Boltzmann transport with scattering in proportion to the density of states (r²SCAN's bands fitted to HSE06's, with spin-orbit coupling) gives delafossite AgAlO2 (R-3m) (temperature: 600, bands: hse06, doping: 21) a Seebeck coefficient at 600 K and an electron concentration of 10²¹ cm⁻³ with a scattering rate proportional to the density of states of -14 uV/K and a thermopower at 600 K for hole doping of 10²¹ cm⁻³ in the DOS scattering model of 227 uV/K. Boltzmann transport with scattering in proportion to the density of states (r²SCAN's bands fitted to HSE06's, with spin-orbit coupling) gives ScAgOSe (#129) (temperature: 600, bands: hse06, doping: 21) a Seebeck coefficient at 600 K and an electron concentration of 10²¹ cm⁻³ with a scattering rate proportional to the density of states of 66 uV/K and a thermopower at 600 K for hole doping of 10²¹ cm⁻³ in the DOS scattering model of 131 uV/K. Boltzmann transport with scattering in proportion to the density of states (r²SCAN's bands fitted to HSE06's, with spin-orbit coupling) gives Sc2O2Se (#139) (temperature: 600, bands: hse06, doping: 21) a Seebeck coefficient at 600 K and an electron concentration of 10²¹ cm⁻³ with a scattering rate proportional to the density of states of -107 uV/K and a thermopower at 600 K for hole doping of 10²¹ cm⁻³ in the DOS scattering model of 98 uV/K. Boltzmann transport with scattering in proportion to the density of states (r²SCAN's bands fitted to HSE06's, with spin-orbit coupling) gives K3SbTe3 (#198) (temperature: 600, bands: hse06, doping: 21) a Seebeck coefficient at 600 K and an electron concentration of 10²¹ cm⁻³ with a scattering rate proportional to the density of states of -238 uV/K and a thermopower at 600 K for hole doping of 10²¹ cm⁻³ in the DOS scattering model of 119 uV/K. Boltzmann transport with scattering in proportion to the density of states (r²SCAN's bands fitted to HSE06's, with spin-orbit coupling) predicts that CuScSe2 (P3m1) (temperature: 600, bands: hse06, doping: 21) has a Seebeck coefficient at 600 K and an electron concentration of 10²¹ cm⁻³ with a scattering rate proportional to the density of states of -72 uV/K and a thermopower at 600 K for hole doping of 10²¹ cm⁻³ in the DOS scattering model of 34 uV/K. Boltzmann transport with scattering in proportion to the density of states (r²SCAN's bands fitted to HSE06's, with spin-orbit coupling) predicts that lithium nitride (#225) (temperature: 600, bands: hse06, doping: 21) has a Seebeck coefficient at 600 K and an electron concentration of 10²¹ cm⁻³ with a scattering rate proportional to the density of states of -58 uV/K and a thermopower at 600 K for hole doping of 10²¹ cm⁻³ in the DOS scattering model of 164 uV/K. Boltzmann transport with scattering in proportion to the density of states (r²SCAN's bands fitted to HSE06's, with spin-orbit coupling) gives Cu3NaO2 (#72) (temperature: 600, bands: hse06, doping: 21) a Seebeck coefficient at 600 K and an electron concentration of 10²¹ cm⁻³ with a scattering rate proportional to the density of states of -53 uV/K and a thermopower at 600 K for hole doping of 10²¹ cm⁻³ in the DOS scattering model of 102 uV/K. Boltzmann transport with scattering in proportion to the density of states (r²SCAN's bands fitted to HSE06's, with spin-orbit coupling) gives copper(I) oxide (#227) (temperature: 600, bands: hse06, doping: 21) a Seebeck coefficient at 600 K and an electron concentration of 10²¹ cm⁻³ with a scattering rate proportional to the density of states of -35 uV/K and a thermopower at 600 K for hole doping of 10²¹ cm⁻³ in the DOS scattering model of 54 uV/K. Boltzmann transport with scattering in proportion to the density of states (r²SCAN's bands fitted to HSE06's, with spin-orbit coupling) gives ScAgSe2 (#166) (temperature: 600, bands: hse06, doping: 21) a Seebeck coefficient at 600 K and an electron concentration of 10²¹ cm⁻³ with a scattering rate proportional to the density of states of -115 uV/K and a thermopower at 600 K for hole doping of 10²¹ cm⁻³ in the DOS scattering model of 24 uV/K. Boltzmann transport with scattering in proportion to the density of states (r²SCAN's bands fitted to HSE06's, with spin-orbit coupling) predicts that Ta2TiSbTe6 (#42) (temperature: 600, bands: hse06, doping: 21) has a Seebeck coefficient at 600 K and an electron concentration of 10²¹ cm⁻³ with a scattering rate proportional to the density of states of -33 uV/K and a thermopower at 600 K for hole doping of 10²¹ cm⁻³ in the DOS scattering model of 61 uV/K. Boltzmann transport with scattering in proportion to the density of states (r²SCAN's bands fitted to HSE06's, with spin-orbit coupling) gives InScSe2 (#166) (temperature: 600, bands: hse06, doping: 21) a Seebeck coefficient at 600 K and an electron concentration of 10²¹ cm⁻³ with a scattering rate proportional to the density of states of -40 uV/K. Boltzmann transport with scattering in proportion to the density of states (r²SCAN's bands fitted to HSE06's, with spin-orbit coupling) predicts that BaSrO2 (R-3m) (temperature: 600, bands: hse06, doping: 21) has a Seebeck coefficient at 600 K and an electron concentration of 10²¹ cm⁻³ with a scattering rate proportional to the density of states of -46 uV/K and a thermopower at 600 K for hole doping of 10²¹ cm⁻³ in the DOS scattering model of 177 uV/K. Boltzmann transport with scattering in proportion to the density of states (r²SCAN's bands fitted to HSE06's, with spin-orbit coupling) gives PtAsP (#198) (temperature: 600, bands: hse06, doping: 21) a Seebeck coefficient at 600 K and an electron concentration of 10²¹ cm⁻³ with a scattering rate proportional to the density of states of 32 uV/K and a thermopower at 600 K for hole doping of 10²¹ cm⁻³ in the DOS scattering model of 26 uV/K. Boltzmann transport with scattering in proportion to the density of states (r²SCAN's bands fitted to HSE06's, with spin-orbit coupling) gives Cs2AuCl (Fm-3m) (temperature: 600, bands: hse06, doping: 21) a Seebeck coefficient at 600 K and an electron concentration of 10²¹ cm⁻³ with a scattering rate proportional to the density of states of -43 uV/K and a thermopower at 600 K for hole doping of 10²¹ cm⁻³ in the DOS scattering model of 312 uV/K. Boltzmann transport with scattering in proportion to the density of states (r²SCAN's bands fitted to HSE06's, with spin-orbit coupling) predicts that PdFeCa2H6 (#225) (temperature: 600, bands: hse06, doping: 21) has a Seebeck coefficient at 600 K and an electron concentration of 10²¹ cm⁻³ with a scattering rate proportional to the density of states of -90 uV/K and a thermopower at 600 K for hole doping of 10²¹ cm⁻³ in the DOS scattering model of 208 uV/K.